Computed values

2H-AlN, complex of Sc at the Al position and Ca at the Al position (ScAl–CaAl), charge +1, spin 1, about Cs symmetry, nucleus: Al with 4 N at 1.85 to 1.94 Å, 1.94 Å from the atom with the most spin, mean of 2 alike
functional: DD-PBE0 on HSE06 geometries
²⁷Al quadrupolar coupling constant: 9.53 MHz
∫(ρ↑ − ρ↓) dV over the atom's Voronoi cell: -0.001 electrons